Calculated properties

BiSbS2 (P3m1) by r2SCAN+D3(BJ) → calculated band gap 0.0 eV
Mn2CaSrO5 (Pmmm) by GGA-PBEsol → volume 12 Å³ per atom
zinc-blende HfC, at 12 GPa by PET-MAD-S 1.6+D3(BJ) (machine-learned potential) → volume 15 Å³ per atom
W2MoO9 (Cmmm), +1.5% shear strain between [100] and [010] by PW91 → calculated band gap 0.2 eV
SbVCl4I4 (Pmmm) by PBE+D3(BJ) → longest distance from I to its first shell of neighbours 2.970 Å
PbAs2S4 (Pnma) by GGA-PBE → electron effective mass 0.27 electron masses
AlGaSb2 (P3m1), +1.5% uniaxial strain along [1-100] by DFT-LDA → lowest optical phonon at the zone centre (negative if imaginary) 39.67 cm⁻¹
Sn2Ag3Li3 (Pmm2), -2% biaxial strain in the (001) plane by GGA-PBE → volume 18 Å³ per atom
RbGaO2 (Fd-3m), +2% biaxial strain in the (001) plane by DFT-LDA (remark: doubtful) → hole mass (harmonic mean over directions) 1.967 m_e
ZrSiC2 (R3m), +2.25% uniaxial strain along [0001] by GGA-PBEsol (remark: doubtful) → mean electronic relative permittivity 15.23, long-wavelength refractive index (mean over directions) 3.903
ZrPbO3 (Amm2), at 6 GPa by GGA-PBEsol → longest distance from Zr to its first shell of neighbours 2.162 Å, change in volume -4.012 %
Pt2Hg2O7 (Fd-3m), +2% uniaxial strain along [001] by GGA-PBE → calculated band gap 0.0 eV